compound & symmetry & theory & result \\
\hline
Cs$_3$Hf$_2$F$_{11}$ & I4/mmm & r²SCAN & occupied Cs p-band center -3.88 eV \\
12R-Cs$_2$NaAlF$_6$ & - & r²SCAN & occupied Cs p-band center -4.29 eV; F p-band minimum minus Cs p-band maximum -0.52 eV \\
CsCaZnCl$_5$ & P-1 & r2SCAN+rVV10 & occupied Cs p-band center -5.84 eV; Cl p-band minimum minus Cs p-band maximum 2.66 eV \\